Computed values

## rhombohedral (R3m) InGaZnO₄ in which 1.56% of the O is replaced by Br ([Br] = 7.7×10²⁰ cm⁻³), crystal with Ga and Zn in separate layers, periodic array of neutral dopants, site beside 1 Ga and 3 Zn, at the undoped r2SCAN lattice, no spin-orbit coupling
TASK on r2SCAN geometries results
remark: not checked against measurements
height of the Fermi level above the conduction band bottom: 0.933 eV

## WSi₂ (space group I4/mmm), interstitial P (Pᵢ), under 1 bar each of PH3 and H2, if no compound forms
r2SCAN+rVV10 on rescaled r2SCAN geometries results
remark: not checked against measurements
log10 of the phosphorus solubility (atoms per host atom) at 100 °C: -86.1
log10 of the phosphorus solubility (atoms per host atom) at 400 °C: -47.3
log10 of the phosphorus solubility (atoms per host atom) at 800 °C: -29.2

## P in-diffusion at the Si-terminated (021) surface of C49-TiSi₂, axes a < c < b, 1.2 P atoms/nm², from its most stable site on the surface to that up to 2.37 Å deep
r2SCAN+rVV10 on rescaled rev-vdW-DF2 geometries results
remark: not checked against measurements; the real surface would probably be partly covered by its own adatoms; the saddle leads to a state with a displaced host atom
overall energy barrier without zero-point correction: 3.99 eV

## Ge, substitutional C impurity neighboring a substitutional C impurity (CGe–CGe), net spin 1 μB at charge -1 and 0 μB at charge -2
hybrid DFT (HSE06) results
remark: the spin is unsure; the pair isn't bound at some charges; such values missed their lab check
Franck–Condon shift dFC in charge state -1, from the geometry of charge state -2: 0.12 eV
S (q = -1, from the q = -2 geometry): 5.7
effective vibrational energy ħΩ of the charge -1 state along the -1/-2 configuration coordinate: 21 meV
Franck–Condon shift dFC in charge state -2, from the geometry of charge state -1: 0.13 eV
S (q = -2, from the q = -1 geometry): 5.9
effective vibrational energy ħΩ of the charge -2 state along the -1/-2 configuration coordinate: 23 meV